Simulation summary

Q: What does r2SCAN meta-GGA give for ordered Ge₀.₅Si₀.₅C [Ama2]?
A: The density of states within about 0.2 eV of the Fermi energy is 0.258 states/eV per atom.

Task: estimate the MS1 result for a neutral gadolinium-site vacancy (V_Gd) in gadolinium bismuth oxide GdBiO₃ [Cm] (30-atom simulation cell, with respect to the elemental phases) (remark: doubtful: it includes the strain energy of another functional's geometry).
Answer: formation energy 10.91 eV

Q: What does DFT-LDA give for Ir₃Zn₂ intermetallic [R-3m]?
A: The density of states within about 0.4 eV of the Fermi energy is 0.708 states/eV per atom.

Task: estimate the r²SCAN+rVV10 result for Rh₂PdSn intermetallic [I4/mmm].
Answer: density of states within about 0.2 eV of the Fermi energy 1.254 states/eV per atom and ⟨vF⟩ 2.733 10⁵ m/s

Task: estimate the HSEsol result for a neutral aluminum-site vacancy (V_Al) (14-fold site) in RuNi₄Al₅ intermetallic [P4/m] (30 atoms per supercell).
Answer: density of states within about 0.4 eV of the Fermi energy 0.350 states/eV per atom

Task: estimate the HSE03 result for a neutral tin antisite on the arsenic site (Sn_As) in Sn₃Sb₂As [I4/mmm] (30 atoms per supercell).
Answer: density of states within about 0.4 eV of the Fermi energy 0.409 states/eV per atom

Q: What does TASK give for the (110) surface of K2PuCl6 [C2/m] (11.7 Å film)?
A: The maximum site-projected spin moment is 4.483 Bohr magnetons.

Q: What does HSE06 hybrid DFT give for a (100)-oriented surface of Ti₅MoCu₂ intermetallic [I4/mmm] (11.1-Å-thick slab) (remark: doubtful: it includes the strain energy of another functional's geometry)?
A: The surface energy σ is 2.05 J/m².